Simulation summary

rhombohedral La2Rh5Zn12 (R-3m) / DFT (r2SCAN) / interband ε2 (3 eV): 12 / interband ε2 (5 eV): 6.5
monoclinic AsIF8 (C2/c) / r2SCAN+rVV10 / energy of formation: -1.95 eV/atom
tetragonal Mg4In4Sn5 (I4/m) / DFT (r2SCAN) (remark: elastically unstable) / density: 5.96 g/cm³
triclinic C24H22ClNO3 (P1) / r2SCAN+rVV10 / volume: 9.3 Å³/atom
orthorhombic LaVAs3 (Pbcm) / DFT (r2SCAN) / resistivity times mean free path along worst axis: 525 ×10⁻¹⁶ Ω m²
cubic Ba4YBi3O12 (Im-3m) / DFT (r2SCAN) / electrons per atom (filled shells, Bi 6p): 1.2 / band centre from the Fermi level (filled shells, Bi 6p): -5.28 eV / electrons per atom (filled shells, O 2p): 5.1 / band centre from the Fermi level (filled shells, O 2p): -3.22 eV
tetragonal YRh2Sn (I4/mmm) / DFT (r2SCAN) / interband ε2 (3 eV): 15 / interband ε2 (5 eV): 11
orthorhombic Mn2Co3Zn3 (Pmmm) / DFT (r2SCAN) / interband ε2 (3 eV): 13 / interband ε2 (5 eV): 6.3
monoclinic RbNpN2 (C2/m) / DFT (r2SCAN) / nearest neighbours (Np–N): 1.98 Å / nearest neighbours (Rb–N): 3.05 Å
hexagonal ordered Rb0.5K0.5Te (P-62m) / r2SCAN+rVV10 / bulk modulus: 15 GPa
monoclinic Na9GdGe4S12 (C2) / DFT (r2SCAN) / energy above hull: 0.0 meV/atom / cohesive energy: 3.70 eV/atom / density: 2.97 g/cm³
tetragonal ordered ScIn0.2Al0.8 (P4/mmm) / DFT (r2SCAN) / mean Bader basin volume (Sc): 12.8 Å³ / mean Bader basin volume (In): 29.7 Å³ / mean Bader basin volume (Al): 26.0 Å³
triclinic C12H10F13IN2S (P-1) / r2SCAN+rVV10 / nearest neighbours (H–N): 1.04 Å / nearest neighbours (C–H): 1.08 Å / nearest neighbours (C–F): 1.33 Å / nearest neighbours (C–N): 1.34 Å / nearest neighbours (C–S): 1.72 Å / nearest neighbours (H–I): 2.39 Å
orthorhombic Ba2CeInSe5 (Cmc21) / r2SCAN+rVV10 / field gradient Vzz (In): 9.17 ×10²¹ V/m² / field gradient's asymmetry (In): 0.92 / quadrupole coupling size (In): 171 MHz / highest NQR line (In): 26.5 MHz
monoclinic C7H13Cl2N3O2 (P21) / r2SCAN+rVV10 / electron density of states mass: 5.2 m_e / effective density of conduction states at 300 K: 3e+20 per cm³ / distance to the next conduction band: 0.11 eV / hole mass: 13 m_e / hole density of states mass: 11 m_e / effective density of valence states at 300 K: 8.6e+20 per cm³
orthorhombic In6GaSn5 (Immm) / DFT (r2SCAN) / nearest neighbours (In–Ga): 2.90 Å / nearest neighbours (Sn–Sn): 3.13 Å
trigonal Rb2CuVCl6 (P-3m1) / r2SCAN+U+rVV10 / quadrupole coupling size (Cu): 36.5 MHz / highest NQR line (Cu): 18.3 MHz / field gradient Vzz (V): 6.40 ×10²¹ V/m² / field gradient's asymmetry (V): 0.00 / quadrupole coupling size (V): 8.04 MHz / highest NQR line (V): 1.72 MHz
rhombohedral In2Zr3OF12 (R-3m) / DFT (r2SCAN) / hydrostatic bulk modulus: 50.9 GPa
rhombohedral NaAg(CO3)2 (R-3) / DFT (r2SCAN) / field gradient Vzz (Na): -0.71 ×10²¹ V/m² / field gradient's asymmetry (Na): 0.00 / quadrupole coupling size (Na): 1.78 MHz / highest NQR line (Na): 0.889 MHz / field gradient Vzz (Ag): -0.97 ×10²¹ V/m² / field gradient's asymmetry (Ag): 0.00
KC2O2N5 (P-1) / DFT (r2SCAN) / mean Bader charge (K): 0.89 e / mean Bader charge (C): 0.80 e / mean Bader charge (O): -0.54 e / mean Bader charge (N): -0.28 e
C4H10CaN2O10 (C2/c) / r2SCAN+rVV10 shifted to the HSE06 gap / onset of direct absorption at 1 per μm: 5.48 eV / theoretical onset above band gap: 0.15 eV / onset of direct absorption at 10 per μm: 6.69 eV / direct absorption at 589 nm: 0.00 per μm / efficiency of an ideal solar cell 0.5 μm thick by direct absorption: 0.0 %
pyrochlore Eu2Ti2O7 / hybrid DFT (HSE06) / theoretical least direct gap: 3.14 eV
Ba5Ga6F2 (P-3c1) / DFT (r2SCAN) / volume: 29.3 Å³/atom
MgBeSe2 (I-42d) / r2SCAN+SOC / valence split off energy: 0.40 eV / valence spin splitting: 0.00 meV / conduction spin splitting: 0.00 meV